When a Zn atom (in C2H5Zn; bonded to C, and to 2 O of the surface) of the adsorbed product of the step O-H* + ZnEt2 → O-ZnEt* + C2H6 on hydroxylated wurtzite ZnO(0001), with 5.6 bridging OH per nm² (coverage 0.92 per nm²) is calculated with PBEsol ΔSCF on r²SCAN+rVV10 geometries (remark: its lab check passed, but had no case like this; the slab has an unscreened polarization field; the slab's own field lowers the top's lines by roughly 0.2 eV against the substrate's; the product may have lower forms), the XPS chemical shift of Zn 2p3/2 from the substrate component is 0.67 eV. When a surface Zn atom (bonded to 3 O, and to Cl of the adsorbate; 1.6 Å below the adsorbate-free surface's top heavy atom) beside intact adsorbed TaCl5 on bare a-InGaZnO$_4$ (surface coverage 0.86 nm⁻²) is calculated with r²SCAN ΔSCF on r²SCAN+rVV10 geometries (remark: its lab check passed, but had no case like this; one small patch, and a learned potential made the glass; partly dissociated, with a bond stretched by over 18%; a bond of the surface opens), the XPS chemical shift of Zn 2p3/2 from the substrate component is 0.22 eV, the initial-state component of the Zn 2p3/2 binding energy shift with respect to the substrate line is 0.20 eV and the Zn 2p3/2 core-level shift from the substrate line (final-state part only) is 0.02 eV.